Calculated properties

Formula & Symmetry & Case & Method & Remark & Result & measured \\
\hline
Co5Si6 & #71 & - & DFT-HSE06 & - & calculated band gap 0.0 eV & - \\
La4Pb3 & R-3 & - & DFT-PBEsol & - & DOS within ~0.4 eV of EF 0.910 states/eV per atom; Hill-averaged shear modulus GH 19.31 GPa; Young's modulus (Voigt–Reuss–Hill average) 50.70 GPa; second-order elastic constant C11 72.76 GPa; second-order elastic constant C12 37.62 GPa; second-order elastic constant C13 34.90 GPa & - \\
Cs3NbO4 & #44 & - & HLE17 & - & calculated lowest direct bandgap 4.841 eV & - \\
C3F6 & P-1 & at 1 GPa & rVV10 & without LO-TO splitting & maximum zone-center phonon frequency (no LO-TO splitting) 1747 cm^-1 & - \\
RbCl & #225 & fixed KCl cell & HSE06@PBE & - & calculated band gap 6.8 eV & unstrained RbCl (Fm-3m): band gap = 8.3 eV \\
Zr2Si & Pnma & - & PET-MAD-S 1.6 (machine-learned potential) & - & E_f -0.7 eV/atom & Zr2Si (I4/mcm): formation enthalpy = -210 kJ/mol (298 K) \\
SnTiO3 & R-3c & - & LAK & - & absorption edge at α = 10 μm⁻¹ 2.566 eV; optical reflectance for 589 nm light 27.92 %; refractive index at 589 nm 3.238; optical constant k at λ = 589 nm 0.086; refractive index at 193 nm 2.086; optical constant k at λ = 193 nm 2.212 & - \\
pyrite PdSe2 & - & +1% axial strain in the [010] direction & LDA+SOC & - & strain energy -0.033 meV/atom; uniaxial stress (tension positive) 0.203 GPa & - \\